DFT results

Within PBEsol+DMFT, MnAu (Pm-3m) is found to have a highest long-lived on-site d-electron moment in the paramagnetic (PM) phase of 3.807 Bohr magnetons and a largest instantaneous d-electron local moment of 3.899 Bohr magnetons.
Co4NiVS8 (R3m) (+2% biaxial strain in the (0001) plane) was studied in PBEsol+DMFT, where its highest long-lived on-site d-electron moment in the paramagnetic (PM) phase equals 1.656 Bohr magnetons and its largest instantaneous d-electron local moment equals 1.970 Bohr magnetons.
Within PBEsol+DMFT, FeCo3Ni3 (P63/m) is found to have a highest long-lived on-site d-electron moment in the paramagnetic (PM) phase of 2.300 Bohr magnetons and a largest instantaneous d-electron local moment of 2.621 Bohr magnetons.
Within PBEsol+DMFT, Ni3Si (Fm-3m) (on the lattice of Mn3Si) is found to have a highest long-lived on-site d-electron moment in the paramagnetic (PM) phase of 0.118 Bohr magnetons, a largest instantaneous d-electron local moment of 1.000 Bohr magnetons and a quasiparticle mass enhancement of 1.443.
Within PBEsol+DMFT, CaMn2P2 (I4/mmm) (-0.5% biaxial strain in the (001) plane) is found to have a highest long-lived on-site d-electron moment in the paramagnetic (PM) phase of 1.022 Bohr magnetons, a largest instantaneous d-electron local moment of 2.119 Bohr magnetons and a quasiparticle mass enhancement of 2.409.
TiAgGa (P63/mmc) was studied in PBEsol+DMFT, where its highest long-lived on-site d-electron moment in the paramagnetic (PM) phase equals 0.435 Bohr magnetons, its largest instantaneous d-electron local moment equals 1.716 Bohr magnetons and its quasiparticle mass enhancement equals 1.358.
Within PBEsol+DMFT, Co2Ir2CuRu2 (Pm) is found to have a highest long-lived on-site d-electron moment in the paramagnetic (PM) phase of 1.278 Bohr magnetons, a largest instantaneous d-electron local moment of 1.763 Bohr magnetons and a quasiparticle mass enhancement of 2.117.
BaNiCl6 (R-3m) was studied in PBEsol+DMFT, where its highest long-lived on-site d-electron moment in the paramagnetic (PM) phase equals 0.000 Bohr magnetons and its largest instantaneous d-electron local moment equals 1.169 Bohr magnetons.
Within PBEsol+DMFT, Mo3Co3Pt2 (Pmm2) is found to have a highest long-lived on-site d-electron moment in the paramagnetic (PM) phase of 0.941 Bohr magnetons, a largest instantaneous d-electron local moment of 1.800 Bohr magnetons and a quasiparticle mass enhancement of 1.993.
VAl12 (Im-3) was studied in PBEsol+DMFT, where its highest long-lived on-site d-electron moment in the paramagnetic (PM) phase equals 0.594 Bohr magnetons, its largest instantaneous d-electron local moment equals 1.969 Bohr magnetons and its quasiparticle mass enhancement equals 1.215.
CsKMoBr6 (F-43m) (on the lattice of CsKUBr6) was studied in PBEsol+DMFT, where its highest long-lived on-site d-electron moment in the paramagnetic (PM) phase equals 1.893 Bohr magnetons and its largest instantaneous d-electron local moment equals 2.325 Bohr magnetons.
BeHgCuS3 (Imm2) was studied in PBEsol+DMFT, where its highest long-lived on-site d-electron moment in the paramagnetic (PM) phase equals 0.033 Bohr magnetons, its largest instantaneous d-electron local moment equals 0.478 Bohr magnetons and its quasiparticle mass enhancement equals 1.021.
Within PBEsol+DMFT, Y3Co2Zn (P4/mmm) is found to have a highest long-lived on-site d-electron moment in the paramagnetic (PM) phase of 0.390 Bohr magnetons, a largest instantaneous d-electron local moment of 1.485 Bohr magnetons and a quasiparticle mass enhancement of 1.613.
Within PBEsol+DMFT, MnRu4Sn3 (I4/mmm) is found to have a highest long-lived on-site d-electron moment in the paramagnetic (PM) phase of 3.698 Bohr magnetons and a largest instantaneous d-electron local moment of 3.842 Bohr magnetons.
Within PBEsol+DMFT, Fe5Co2Ni (R3m) (+1.2% biaxial strain in the (0001) plane) is found to have a highest long-lived on-site d-electron moment in the paramagnetic (PM) phase of 2.251 Bohr magnetons and a largest instantaneous d-electron local moment of 2.592 Bohr magnetons.
Within PBEsol+DMFT, Mn3AsCl2Br (Pm) (-0.5% biaxial strain in the (010) plane) is found to have a highest long-lived on-site d-electron moment in the paramagnetic (PM) phase of 4.830 Bohr magnetons and a largest instantaneous d-electron local moment of 4.847 Bohr magnetons.
NbMo3Se5Te3 (P3m1) was studied in PBEsol+DMFT, where its highest long-lived on-site d-electron moment in the paramagnetic (PM) phase equals 0.281 Bohr magnetons, its largest instantaneous d-electron local moment equals 1.776 Bohr magnetons and its quasiparticle mass enhancement equals 1.154.
Within PBEsol+DMFT, Co6BGa2 (P-62m) is found to have a highest long-lived on-site d-electron moment in the paramagnetic (PM) phase of 0.627 Bohr magnetons, a largest instantaneous d-electron local moment of 1.516 Bohr magnetons and a quasiparticle mass enhancement of 1.976.
Cr3Al2B2 (Cmmm) (+1% biaxial strain in the (001) plane) was studied in PBEsol+DMFT (remark: not the ground state), where its highest long-lived on-site d-electron moment in the paramagnetic (PM) phase equals 2.565 Bohr magnetons and its largest instantaneous d-electron local moment equals 3.027 Bohr magnetons.
MnGa2Al6 (P-62m) was studied in PBEsol+DMFT, where its highest long-lived on-site d-electron moment in the paramagnetic (PM) phase equals 0.265 Bohr magnetons, its largest instantaneous d-electron local moment equals 1.845 Bohr magnetons and its quasiparticle mass enhancement equals 1.131.
Within PBEsol+DMFT, Cd4Cu2S5O (C2/m) (at 5 GPa) is found to have a highest long-lived on-site d-electron moment in the paramagnetic (PM) phase of 0.023 Bohr magnetons, a largest instantaneous d-electron local moment of 0.547 Bohr magnetons and a quasiparticle mass enhancement of 1.030.
Within PBEsol+DMFT, TiNbCo4 (Pmma) is found to have a highest long-lived on-site d-electron moment in the paramagnetic (PM) phase of 0.324 Bohr magnetons, a largest instantaneous d-electron local moment of 1.768 Bohr magnetons and a quasiparticle mass enhancement of 1.463.
Within PBEsol+DMFT, ordered TiVS0.5Se3.5 (P3m1) is found to have a highest long-lived on-site d-electron moment in the paramagnetic (PM) phase of 0.630 Bohr magnetons, a largest instantaneous d-electron local moment of 1.880 Bohr magnetons and a quasiparticle mass enhancement of 1.623.
ScRuSn5 (P4/mmm) was studied in PBEsol+DMFT, where its highest long-lived on-site d-electron moment in the paramagnetic (PM) phase equals 0.088 Bohr magnetons, its largest instantaneous d-electron local moment equals 1.422 Bohr magnetons and its quasiparticle mass enhancement equals 1.050.
Within PBEsol+DMFT, HgMn3S2Te2 (R3m) is found to have a highest long-lived on-site d-electron moment in the paramagnetic (PM) phase of 4.487 Bohr magnetons and a largest instantaneous d-electron local moment of 4.533 Bohr magnetons.
Within PBEsol+DMFT, Co2B3 (P63/mmc) is found to have a highest long-lived on-site d-electron moment in the paramagnetic (PM) phase of 0.100 Bohr magnetons, a largest instantaneous d-electron local moment of 1.421 Bohr magnetons and a quasiparticle mass enhancement of 1.216.
Within PBEsol+DMFT, MnPt4Cu3 (Pmmm) is found to have a highest long-lived on-site d-electron moment in the paramagnetic (PM) phase of 3.884 Bohr magnetons and a largest instantaneous d-electron local moment of 3.997 Bohr magnetons.
MgLa2CoO6 (R-3) (+0.8% uniaxial strain along [0001]) was studied in PBEsol+DMFT, where its highest long-lived on-site d-electron moment in the paramagnetic (PM) phase equals 0.988 Bohr magnetons and its largest instantaneous d-electron local moment equals 1.534 Bohr magnetons.
HfNi4S4 (I-42m) was studied in PBEsol+DMFT, where its highest long-lived on-site d-electron moment in the paramagnetic (PM) phase equals 0.514 Bohr magnetons, its largest instantaneous d-electron local moment equals 1.055 Bohr magnetons and its quasiparticle mass enhancement equals 2.865.
Ru3Ge (Fm-3m) was studied in PBEsol+DMFT, where its highest long-lived on-site d-electron moment in the paramagnetic (PM) phase equals 0.724 Bohr magnetons, its largest instantaneous d-electron local moment equals 1.683 Bohr magnetons and its quasiparticle mass enhancement equals 1.565.
Within PBEsol+DMFT, MnCoZn2 (I4/mmm) (at 9 GPa) is found to have a highest long-lived on-site d-electron moment in the paramagnetic (PM) phase of 3.031 Bohr magnetons and a largest instantaneous d-electron local moment of 3.251 Bohr magnetons.
CoNi3Cu3 (I4mm) was studied in PBEsol+DMFT, where its highest long-lived on-site d-electron moment in the paramagnetic (PM) phase equals 1.193 Bohr magnetons, its largest instantaneous d-electron local moment equals 1.694 Bohr magnetons and its quasiparticle mass enhancement equals 2.559.